Relaxed structures from a DFT study of these cases:
- an O vacancy with added S near the interface of amorphous Al2O3 on β-Ga2O3(-201)
- an O vacancy near the interface of amorphous Al2O3 on β-Ga2O3(-201)

They can include metastable forms and reference structures, such as a clean host or a free molecule. Learned potentials proposed many of the starting structures, and made any amorphous part.

A periodic cell (Al48Ga60O161S, charge +2), relaxed in HSE06:
270
Lattice="10.5862 0 0 0.3246 10.5813 0 0 0 25.3893" pbc="T T T"
Al 0.469 9.933 0.025
Ga 5.979 8.682 0.118
Ga 3.68 6.661 0.212
Ga 9.882 2.256 0.349
Ga 7.84 0.143 0.421
Ga 1.689 4.238 0.43
O 3.373 4.861 0.823
O 5.449 6.949 0.785
O 7.607 9.082 1.041
O 0.988 2.677 1.087
O 0.399 5.516 1.079
O 4.769 9.952 1.105
O 9.597 0.468 1.182
O 3.885 1.91 1.232
O 6.213 4.016 1.15
O 8.398 6.138 1.168
O 6.657 1.431 1.264
O 2.621 7.686 1.301
O 10.491 8.492 1.323
O 1.849 10.426 1.321
O 8.831 3.383 1.427
Ga 6.461 5.889 2.006
Ga 4.343 3.764 2.067
Ga 3.222 9.28 2.149
Ga 2.079 1.604 2.22
Ga 1.042 7.188 2.24
Ga 8.695 8.026 2.179
Ga 5.074 0.796 2.397
Ga 7.274 2.904 2.462
Ga 9.388 4.948 2.47
Ga 10.847 10.109 2.622
O 4.941 5.314 3.12
O 2.768 3.212 3.165
O 7.125 7.366 3.158
O 3.318 0.392 3.288
O 5.506 2.534 3.317
O 7.668 4.645 3.349
O 9.896 6.718 3.268
O 4.286 8.203 3.435
O 1.485 8.836 3.416
O 0.627 1.075 3.493
O 2.067 6.044 3.452
O 9.263 9.45 3.466
O 6.448 10.271 3.521
O 8.316 1.782 3.615
O 10.516 3.94 3.594
Ga 3.787 6.505 3.932
Ga 5.992 8.545 3.996
Ga 7.795 0.111 4.133
Ga 10.008 2.267 4.134
Ga 1.66 4.36 4.053
Ga 3.191 0.536 5.128
Ga 9.761 6.889 5.124
Ga 5.37 2.67 5.155
Ga 7.559 4.785 5.182
Ga 1.39 8.964 5.241
O 4.881 0.991 5.712
O 7.056 3.111 5.748
O 9.252 5.226 5.743
O 0.832 7.312 5.78
O 3.063 9.462 5.768
O 1.49 4.499 5.935
O 6.418 5.977 5.944
O 3.672 6.627 5.864
O 5.888 8.73 5.902
O 7.694 0.266 5.99
O 2.065 1.722 5.963
O 9.866 2.377 6.001
O 4.231 3.85 5.951
O 8.634 8.053 6.002
O 10.812 10.158 6.04
Ga 2.673 3.268 6.945
Ga 4.853 5.407 6.912
Ga 1.905 6.246 6.942
Ga 7.057 7.487 6.944
Ga 4.102 8.368 6.925
Ga 6.25 10.506 6.919
Ga 0.525 1.147 6.969
Ga 8.095 2.045 6.962
Ga 10.288 4.159 6.971
Ga 9.236 9.601 6.982
O 9.275 0.775 8.032
O 6.537 1.468 7.986
O 0.904 2.91 7.989
O 8.736 3.57 8.009
O 3.108 5.045 7.977
O 0.345 5.686 8.005
O 5.289 7.158 7.97
O 2.518 7.802 7.957
O 7.478 9.283 8.013
O 4.736 9.904 7.977
O 3.692 2.208 8.199
O 5.894 4.37 8.201
O 1.533 0.092 8.253
O 8.076 6.451 8.25
O 10.195 8.62 8.37
Ga 3.252 0.513 8.746
Ga 5.376 2.693 8.689
Ga 7.587 4.766 8.79
Ga 9.779 6.875 8.778
Ga 1.374 8.979 8.759
Ga 9.151 1.142 9.796
Ga 0.791 3.06 9.833
Ga 2.984 5.179 9.827
Ga 5.185 7.278 9.822
Ga 7.152 9.444 9.786
O 0.255 1.381 10.426
O 2.467 3.511 10.398
O 4.661 5.64 10.432
O 6.869 7.767 10.437
O 5.732 0.091 10.53
O 7.969 2.286 10.542
O 3.093 0.659 10.614
O 5.201 2.889 10.569
O 10.219 4.243 10.63
O 4.039 8.466 10.622
O 1.252 9.073 10.642
O 7.472 4.948 10.665
O 1.845 6.356 10.669
O 9.708 7.024 10.67
O 8.721 10.159 10.906
Ga 6.312 1.747 11.516
Ga 1.406 0.277 11.566
Ga 3.48 2.464 11.644
Ga 8.68 3.698 11.696
Ga 5.677 4.614 11.699
Ga 0.299 5.732 11.667
Ga 7.916 6.61 11.65
Ga 2.523 7.863 11.653
Ga 4.635 10.005 11.665
Ga 10.253 8.593 11.797
S 7.788 0.219 12.331
O 1.977 1.821 12.62
O 4.135 3.981 12.649
O 4.736 1.208 12.678
O 6.916 3.308 12.704
O 6.346 6.102 12.698
O 8.636 8.039 12.703
O 2.932 9.605 12.663
O 10.87 10.197 12.652
O 9.782 2.577 12.833
O 9.144 5.376 12.754
O 5.725 8.881 12.843
O 1.34 4.701 12.851
O 0.764 7.479 12.86
O 3.477 6.843 12.958
Ga 0.875 3.054 13.408
Ga 9.624 0.899 13.503
Ga 2.992 5.16 13.486
Ga 5.148 7.261 13.488
Ga 7.398 9.016 13.565
Al 2.795 9.732 14.442
Al 4.686 1.189 14.503
Al 6.92 3.349 14.527
Al 9.158 5.493 14.585
Al 0.599 7.62 14.692
O 6.381 1.662 14.851
O 4.464 10.136 14.914
O 8.575 3.868 15.034
O 1.29 0.272 15.099
O 0.2 5.947 15.132
O 9.102 0.942 15.213
O 0.752 2.908 15.223
O 5.698 4.487 15.205
O 2.189 8.252 15.203
O 2.902 5.036 15.281
O 8.02 6.68 15.29
O 5.37 7.359 15.322
O 7.295 9.46 15.3
O 3.562 2.295 15.35
O 9.993 8.741 15.446
Al 6.459 6.034 15.914
Al 1.87 1.705 16.007
Al 7.299 0.684 16.15
Al 4.075 3.88 16.123
Al 9.656 2.762 16.241
Al 5.559 9.041 16.204
Al 10.469 10.337 16.274
Al 1.379 5.149 16.48
Al 8.468 8.273 16.496
O 5.637 0.158 17.013
O 7.941 2.298 16.98
Al 2.351 8.327 17.026
O 0.106 1.383 17.133
O 10.497 4.167 17.201
O 1.493 6.792 17.339
O 3.97 9.064 17.265
O 8.721 10.222 17.269
O 2.672 4.17 17.438
O 6.952 5.243 17.39
O 6.759 8.095 17.368
O 2.612 1.042 17.538
O 1.06 9.496 17.465
O 5.106 3.514 17.67
O 9.312 7.168 17.727
Al 4.106 0.158 17.918
Al 6.981 3.393 18.086
Al 1.091 0.465 18.314
Al 8.218 5.916 18.39
Al 3.826 4.107 18.746
Al 0.338 7.383 18.727
Al 7.794 0.494 18.888
Al 10.227 4.079 18.939
O 8.473 4.219 18.971
O 6.643 1.888 19.145
Al 6.629 8.238 19.151
O 10.703 5.72 19.57
O 2.116 7.893 19.595
O 4.389 0.429 19.658
O 4.178 5.554 19.671
O 7.486 6.772 19.741
O 4.924 8.325 19.719
O 7.555 9.595 19.737
O 9.158 0.662 19.915
O 0.481 2.843 19.855
O 10.317 8.567 19.928
O 1.181 0.162 19.969
O 3.493 2.916 19.999
Al 3.611 7.164 20.137
Al 5.232 2.053 20.28
Al 1.949 3.047 20.83
Al 4.424 9.703 20.799
Al 10.54 1.253 20.932
Al 1.244 9.091 20.851
Al 9.079 9.571 20.901
O 5.818 3.703 20.956
Al 5.035 5.282 21.348
Al 0.328 5.793 21.325
Al 7.992 6.469 21.421
O 1.67 4.636 21.671
O 9.245 5.21 21.845
O 4.095 6.843 21.812
O 2.924 9.401 21.76
O 8.662 8.004 21.933
O 10.614 10.214 21.933
O 5.426 1.454 21.967
O 1.571 1.807 21.963
O 0.921 7.299 21.997
O 6.409 6.223 22.088
O 5.547 9.304 22.088
O 9.501 2.187 22.249
O 8.157 10.513 22.338
Al 6.17 0.048 22.755
Al 5.614 3.115 22.757
O 4.291 4.38 22.755
Al 5.488 7.631 22.833
Al 8.895 3.711 22.913
Al 9.269 0.63 23.229
Al 2.656 4.745 23.17
O 7.194 3.68 23.487
Al 3.109 9.395 23.555
Al 1.739 1.708 23.686
Al 0.986 7.359 23.731
Al 8.633 8.288 23.678
O 6.924 7.961 23.992
O 3.055 0.517 24.098
O 2.061 3.397 24.152
O 2.197 6.117 24.217
O 9.873 7.033 24.241
O 4.27 8.144 24.19
O 1.534 8.938 24.265
O 0.242 1.017 24.369
O 5.273 2.402 24.401
O 9.748 4.137 24.423
O 9.421 9.718 24.417
O 6.198 10.487 24.506
O 8.266 1.665 24.686
Al 4.488 0.962 25.137
Al 6.817 2.866 25.138
Al 9.586 5.655 25.299

A periodic cell (Al48Ga60O161S, charge +1, net moment 1 μB), relaxed in HSE06:
270
Lattice="10.5862 0 0 0.3246 10.5813 0 0 0 25.3893" pbc="T T T"
Al 0.467 9.934 0.031
Ga 5.974 8.685 0.122
Ga 3.677 6.662 0.219
Ga 7.838 0.147 0.427
Ga 9.878 2.257 0.353
Ga 1.687 4.24 0.436
O 3.373 4.86 0.818
O 5.447 6.948 0.78
O 7.607 9.081 1.033
O 0.986 2.675 1.081
O 0.398 5.518 1.073
O 4.765 9.956 1.105
O 9.595 0.471 1.18
O 3.883 1.911 1.235
O 6.207 4.018 1.154
O 8.392 6.136 1.166
O 6.654 1.436 1.261
O 2.615 7.693 1.294
O 10.489 8.497 1.318
O 1.848 10.43 1.318
O 8.818 3.388 1.418
Ga 6.456 5.891 2.011
Ga 4.341 3.766 2.072
Ga 2.076 1.606 2.225
Ga 1.038 7.194 2.242
Ga 8.691 8.031 2.184
Ga 3.216 9.283 2.157
Ga 5.067 0.799 2.409
Ga 7.27 2.906 2.471
Ga 9.378 4.952 2.475
Ga 10.843 10.115 2.626
O 4.935 5.317 3.114
O 7.118 7.37 3.147
O 2.762 3.218 3.154
O 3.315 0.395 3.292
O 5.503 2.533 3.323
O 9.893 6.723 3.26
O 7.663 4.645 3.354
O 2.069 6.041 3.432
O 4.287 8.199 3.42
O 1.484 8.839 3.41
O 0.622 1.084 3.481
O 9.255 9.459 3.453
O 6.452 10.267 3.511
O 8.318 1.777 3.604
O 10.516 3.938 3.574
Ga 3.783 6.506 3.936
Ga 5.988 8.545 4.003
Ga 7.791 0.112 4.148
Ga 10.005 2.271 4.139
Ga 1.656 4.365 4.052
Ga 3.192 0.535 5.143
Ga 9.757 6.893 5.125
Ga 5.377 2.662 5.172
Ga 7.558 4.782 5.197
Ga 1.384 8.966 5.243
O 4.888 0.98 5.712
O 7.065 3.102 5.748
O 9.259 5.223 5.724
O 0.844 7.299 5.75
O 3.065 9.451 5.749
O 4.232 3.848 5.948
O 1.494 4.5 5.922
O 6.416 5.983 5.936
O 3.669 6.621 5.852
O 5.873 8.726 5.893
O 7.687 0.271 5.994
O 2.056 1.723 5.955
O 9.867 2.393 5.993
O 8.621 8.064 5.963
O 10.799 10.169 5.998
Ga 2.663 3.27 6.943
Ga 4.849 5.415 6.911
Ga 1.903 6.246 6.942
Ga 7.056 7.505 6.946
Ga 4.103 8.37 6.925
Ga 0.504 1.148 6.973
Ga 8.104 2.042 6.997
Ga 10.284 4.157 6.971
Ga 9.234 9.603 6.978
Ga 6.255 10.498 6.955
O 2.527 7.797 7.942
O 9.304 0.787 8.01
O 6.53 1.476 7.989
O 0.905 2.917 7.983
O 8.725 3.591 7.995
O 3.106 5.044 7.975
O 0.348 5.676 7.99
O 5.281 7.155 7.966
O 7.468 9.256 7.995
O 4.715 9.912 7.961
O 1.535 0.083 8.221
O 3.684 2.209 8.184
O 5.893 4.377 8.187
O 8.083 6.449 8.22
O 10.248 8.566 8.265
Ga 3.238 0.516 8.741
Ga 5.362 2.707 8.668
Ga 7.582 4.78 8.785
Ga 9.783 6.864 8.771
Ga 1.385 8.973 8.752
Ga 0.784 3.057 9.836
Ga 2.985 5.174 9.836
Ga 5.183 7.278 9.826
Ga 7.357 9.369 9.842
Ga 9.21 0.929 9.852
O 0.307 1.371 10.413
O 2.476 3.498 10.394
O 4.67 5.622 10.428
O 6.871 7.706 10.429
O 8.993 9.879 10.545
O 5.837 -0.001 10.558
O 3.125 0.649 10.604
O 8.046 2.167 10.572
O 5.234 2.852 10.553
O 10.222 4.245 10.634
O 9.685 7.004 10.646
O 4.029 8.454 10.629
O 1.27 9.095 10.619
O 7.478 4.913 10.655
O 1.838 6.357 10.655
Ga 6.38 1.651 11.369
Ga 1.41 0.284 11.578
Ga 3.5 2.443 11.642
Ga 2.473 7.882 11.65
Ga 4.658 9.988 11.645
Ga 8.685 3.666 11.674
Ga 5.696 4.587 11.7
Ga 0.276 5.774 11.665
Ga 7.908 6.602 11.663
Ga 10.127 8.718 11.666
O 1.987 1.828 12.628
O 4.136 3.974 12.642
O 10.83 10.244 12.64
O 4.696 1.193 12.663
O 6.933 3.352 12.696
O 6.333 6.09 12.706
O 8.588 8.079 12.682
O 2.918 9.617 12.661
O 9.795 2.602 12.844
O 1.327 4.725 12.849
O 9.136 5.396 12.756
O 0.7 7.544 12.791
S 7.508 0.5 12.929
O 5.695 8.864 12.859
O 3.446 6.852 12.958
Ga 0.887 3.067 13.401
Ga 9.605 0.927 13.516
Ga 2.988 5.158 13.466
Ga 5.126 7.243 13.481
Ga 7.366 9.015 13.586
Al 2.8 9.742 14.433
Al 4.662 1.193 14.47
Al 6.925 3.38 14.498
Al 9.161 5.498 14.579
Al 0.569 7.657 14.616
O 6.367 1.681 14.882
O 4.467 10.144 14.927
O 8.574 3.874 15.045
O 1.307 0.273 15.128
O 0.201 5.983 15.114
O 0.771 2.923 15.226
O 5.698 4.489 15.211
O 2.168 8.258 15.173
O 9.165 1 15.274
O 2.905 5.038 15.269
O 8.023 6.676 15.304
O 5.361 7.349 15.325
O 3.568 2.299 15.354
O 9.991 8.765 15.446
O 7.287 9.416 15.356
Al 6.458 6.037 15.92
Al 1.878 1.717 16.021
Al 4.077 3.887 16.116
Al 7.303 0.682 16.188
Al 9.662 2.746 16.231
Al 5.567 9.027 16.212
Al 10.495 10.35 16.28
Al 1.377 5.161 16.457
Al 8.467 8.273 16.491
O 5.651 0.148 17.042
O 7.938 2.295 17.006
Al 2.346 8.323 16.983
O 0.141 1.397 17.164
O 10.495 4.178 17.192
O 1.508 6.793 17.347
O 3.966 9.055 17.262
O 8.729 10.23 17.291
O 2.671 4.175 17.431
O 6.949 5.242 17.398
O 6.752 8.069 17.39
O 2.634 1.043 17.549
O 1.071 9.491 17.475
O 5.105 3.516 17.676
O 9.317 7.175 17.731
Al 4.113 0.146 17.922
Al 6.98 3.401 18.091
Al 1.118 0.459 18.32
Al 8.218 5.925 18.389
Al 3.82 4.109 18.741
Al 0.347 7.391 18.727
Al 7.791 0.5 18.897
Al 10.23 4.086 18.928
O 8.476 4.229 18.977
O 6.639 1.895 19.161
Al 6.628 8.237 19.162
O 10.707 5.724 19.572
O 2.107 7.887 19.626
O 4.385 0.428 19.667
O 4.174 5.552 19.677
O 7.488 6.773 19.749
O 4.919 8.325 19.726
O 7.55 9.598 19.748
O 9.15 0.665 19.931
O 0.476 2.854 19.863
O 10.313 8.57 19.934
O 1.18 0.163 19.978
O 3.489 2.921 20.002
Al 3.607 7.162 20.141
Al 5.225 2.056 20.285
Al 1.945 3.054 20.834
Al 4.419 9.702 20.805
Al 10.538 1.257 20.934
Al 1.24 9.09 20.861
Al 9.077 9.575 20.905
O 5.815 3.704 20.967
Al 0.327 5.798 21.324
Al 5.033 5.283 21.353
Al 7.992 6.471 21.426
O 1.67 4.643 21.676
O 9.245 5.213 21.849
O 4.094 6.843 21.817
O 2.922 9.405 21.77
O 8.659 8.007 21.94
O 10.613 10.216 21.939
O 5.42 1.457 21.973
O 1.571 1.813 21.967
O 0.911 7.302 22.007
O 6.408 6.224 22.093
O 5.547 9.305 22.09
O 9.5 2.19 22.253
O 8.154 10.517 22.344
Al 6.167 0.05 22.758
Al 5.612 3.117 22.765
O 4.29 4.384 22.764
Al 5.486 7.633 22.837
Al 8.893 3.713 22.916
Al 9.267 0.632 23.234
Al 2.654 4.749 23.175
O 7.193 3.682 23.493
Al 3.106 9.399 23.563
Al 1.737 1.712 23.691
Al 0.98 7.361 23.74
Al 8.629 8.29 23.685
O 6.92 7.962 23.994
O 3.054 0.521 24.103
O 2.058 3.401 24.154
O 2.197 6.122 24.218
O 9.868 7.034 24.246
O 4.268 8.149 24.191
O 1.53 8.94 24.269
O 0.24 1.018 24.369
O 5.272 2.402 24.406
O 9.749 4.138 24.422
O 9.421 9.719 24.418
O 6.194 10.488 24.507
O 8.264 1.664 24.685
Al 4.488 0.961 25.146
Al 6.816 2.865 25.149
Al 9.583 5.652 25.302

A periodic cell (Al48Ga60O161S), relaxed in HSE06:
270
Lattice="10.5862 0 0 0.3246 10.5813 0 0 0 25.3893" pbc="T T T"
Al 0.461 9.938 0.026
Ga 5.968 8.687 0.117
Ga 3.672 6.662 0.216
Ga 9.873 2.257 0.348
Ga 7.831 0.148 0.42
Ga 1.682 4.24 0.437
O 3.369 4.859 0.816
O 5.444 6.946 0.774
O 7.603 9.082 1.026
O 0.982 2.674 1.076
O 0.394 5.519 1.067
O 4.761 9.956 1.102
O 9.591 0.471 1.173
O 3.879 1.911 1.235
O 6.202 4.019 1.156
O 8.388 6.135 1.162
O 6.649 1.437 1.26
O 2.609 7.694 1.289
O 10.485 8.497 1.312
O 1.844 10.43 1.315
O 8.81 3.388 1.41
Ga 6.45 5.89 2.01
Ga 4.336 3.765 2.074
Ga 2.071 1.605 2.225
Ga 1.034 7.194 2.243
Ga 8.687 8.031 2.179
Ga 3.211 9.281 2.159
Ga 5.063 0.797 2.411
Ga 7.266 2.905 2.474
Ga 9.373 4.952 2.474
Ga 10.839 10.113 2.623
O 2.757 3.218 3.149
O 4.931 5.317 3.111
O 7.113 7.369 3.138
O 3.311 0.392 3.292
O 5.499 2.531 3.324
O 9.89 6.721 3.255
O 7.661 4.642 3.354
O 2.069 6.035 3.423
O 4.286 8.191 3.411
O 1.479 8.837 3.405
O 9.249 9.459 3.442
O 0.617 1.084 3.473
O 6.451 10.26 3.502
O 8.32 1.771 3.594
O 10.517 3.932 3.562
Ga 3.78 6.502 3.943
Ga 5.984 8.54 4.004
Ga 7.788 0.109 4.147
Ga 10.003 2.269 4.141
Ga 1.653 4.363 4.057
Ga 9.757 6.885 5.126
Ga 3.191 0.525 5.15
Ga 5.375 2.654 5.179
Ga 7.559 4.774 5.203
Ga 1.381 8.957 5.245
O 4.892 0.967 5.701
O 7.07 3.088 5.736
O 9.266 5.211 5.71
O 0.852 7.281 5.731
O 3.067 9.434 5.734
O 4.23 3.84 5.949
O 1.495 4.49 5.922
O 6.413 5.972 5.937
O 3.67 6.608 5.852
O 8.614 8.058 5.945
O 5.868 8.712 5.886
O 7.685 0.263 5.987
O 2.055 1.716 5.955
O 9.871 2.39 5.987
O 10.795 10.166 5.98
Ga 4.849 5.403 6.926
Ga 7.055 7.496 6.95
Ga 4.099 8.359 6.929
Ga 0.501 1.138 6.978
Ga 8.105 2.035 7.001
Ga 2.663 3.26 6.957
Ga 10.286 4.148 6.976
Ga 1.9 6.237 6.951
Ga 9.233 9.593 6.976
Ga 6.253 10.488 6.959
O 2.524 7.789 7.934
O 4.704 9.905 7.942
O 9.31 0.781 7.994
O 6.528 1.468 7.979
O 0.907 2.908 7.989
O 8.721 3.591 7.976
O 3.105 5.032 7.981
O 0.345 5.668 7.983
O 5.277 7.141 7.971
O 7.462 9.239 7.978
O 1.54 0.065 8.207
O 3.694 2.191 8.183
O 5.898 4.355 8.187
O 8.089 6.433 8.206
O 10.269 8.531 8.215
Ga 5.366 2.691 8.695
Ga 3.238 0.502 8.755
Ga 7.584 4.769 8.798
Ga 9.782 6.854 8.781
Ga 1.383 8.962 8.762
Ga 5.178 7.26 9.844
Ga 7.36 9.347 9.839
Ga 9.213 0.909 9.85
Ga 0.787 3.045 9.854
Ga 2.99 5.152 9.854
O 0.312 1.353 10.4
O 2.492 3.47 10.394
O 4.681 5.59 10.426
O 6.874 7.684 10.416
O 9.04 9.814 10.425
O 8.056 2.184 10.512
O 6.121 10.55 10.49
O 3.11 0.63 10.607
O 5.261 2.807 10.576
O 10.221 4.239 10.633
O 9.685 6.989 10.644
O 4.017 8.438 10.625
O 1.268 9.08 10.619
O 7.484 4.91 10.656
O 1.838 6.338 10.655
Ga 6.436 1.567 11.315
Ga 1.395 0.273 11.597
Ga 3.508 2.415 11.671
Ga 8.672 3.66 11.686
Ga 5.706 4.562 11.727
Ga 0.27 5.765 11.675
Ga 7.904 6.596 11.68
Ga 2.463 7.87 11.657
Ga 10.102 8.727 11.668
Ga 4.647 9.984 11.655
O 1.964 1.821 12.624
O 4.131 3.962 12.65
O 10.812 10.244 12.638
O 4.64 1.166 12.688
O 6.945 3.403 12.726
O 6.323 6.097 12.696
O 8.576 8.076 12.677
O 2.905 9.601 12.669
O 9.782 2.6 12.832
O 1.322 4.705 12.85
O 9.139 5.392 12.769
O 0.697 7.532 12.782
O 5.675 8.857 12.844
S 7.434 0.55 12.956
O 3.446 6.835 12.954
Ga 0.865 3.047 13.41
Ga 9.488 0.915 13.456
Ga 2.98 5.147 13.471
Ga 5.127 7.242 13.486
Ga 7.363 9.097 13.525
Al 2.809 9.741 14.44
Al 4.663 1.219 14.498
Al 6.884 3.395 14.525
Al 9.146 5.483 14.596
Al 0.566 7.647 14.603
O 4.47 10.156 14.953
O 6.24 1.823 15.104
O 8.549 3.864 15.084
O 0.193 5.977 15.117
O 1.312 0.254 15.151
O 0.756 2.921 15.235
O 5.666 4.548 15.213
O 2.169 8.246 15.162
O 9.172 1.011 15.265
O 2.886 5.04 15.274
O 8.02 6.669 15.317
O 5.341 7.363 15.327
O 7.276 9.408 15.337
O 3.519 2.313 15.355
O 9.997 8.76 15.426
Al 6.445 6.067 15.94
Al 1.867 1.714 16.027
Al 4.073 3.89 16.111
Al 7.294 0.689 16.154
Al 9.658 2.723 16.233
Al 5.571 9.03 16.199
Al 10.505 10.35 16.243
Al 1.368 5.154 16.455
Al 8.464 8.286 16.463
Al 2.345 8.312 16.965
O 5.67 0.098 17.095
O 7.99 2.246 17.098
O 0.156 1.386 17.164
O 10.489 4.175 17.196
O 1.508 6.788 17.35
O 3.958 9.038 17.268
O 8.732 10.207 17.259
O 2.663 4.181 17.44
O 6.946 5.231 17.4
O 6.746 8.033 17.376
O 1.061 9.465 17.475
O 2.639 1.028 17.555
O 5.1 3.52 17.68
O 9.315 7.185 17.725
Al 4.113 0.127 17.929
Al 6.98 3.4 18.097
Al 1.121 0.432 18.307
Al 8.208 5.938 18.378
Al 3.817 4.115 18.737
Al 0.338 7.408 18.707
Al 7.791 0.535 18.84
Al 10.219 4.099 18.926
O 8.469 4.251 18.995
Al 6.629 8.256 19.139
O 6.62 1.911 19.178
O 10.707 5.738 19.569
O 2.105 7.895 19.638
O 4.368 0.435 19.678
O 4.173 5.558 19.68
O 7.481 6.79 19.741
O 4.922 8.335 19.727
O 7.548 9.621 19.718
O 9.136 0.678 19.914
O 0.46 2.87 19.873
O 10.307 8.579 19.93
O 1.169 0.17 19.973
O 3.483 2.935 20.01
Al 3.608 7.171 20.132
Al 5.211 2.062 20.288
Al 1.935 3.064 20.83
Al 4.411 9.706 20.806
Al 10.524 1.269 20.914
Al 1.231 9.098 20.855
Al 9.062 9.597 20.874
O 5.806 3.713 20.983
Al 0.323 5.811 21.316
Al 5.028 5.292 21.354
Al 7.987 6.484 21.412
O 1.663 4.653 21.677
O 9.239 5.227 21.849
O 4.092 6.856 21.814
O 2.913 9.417 21.774
O 8.648 8.021 21.928
O 10.6 10.231 21.929
O 5.404 1.468 21.982
O 1.566 1.822 21.964
O 0.902 7.311 22.01
O 6.406 6.233 22.09
O 5.539 9.315 22.093
O 9.491 2.2 22.249
O 8.144 10.527 22.337
Al 6.159 0.061 22.754
Al 5.605 3.128 22.768
O 4.287 4.403 22.777
Al 5.482 7.641 22.831
Al 8.886 3.725 22.909
Al 9.262 0.637 23.22
Al 2.646 4.756 23.174
O 7.189 3.691 23.498
Al 3.102 9.405 23.562
Al 1.732 1.717 23.685
Al 0.974 7.367 23.739
Al 8.624 8.299 23.671
O 6.916 7.968 23.99
O 3.049 0.528 24.105
O 2.053 3.406 24.152
O 2.191 6.13 24.218
O 9.86 7.042 24.244
O 4.265 8.156 24.191
O 1.526 8.946 24.267
O 0.235 1.023 24.364
O 5.269 2.411 24.411
O 9.744 4.145 24.416
O 9.416 9.725 24.409
O 6.191 10.495 24.505
O 8.258 1.667 24.683
Al 4.486 0.967 25.146
Al 6.816 2.87 25.15
Al 9.579 5.657 25.297
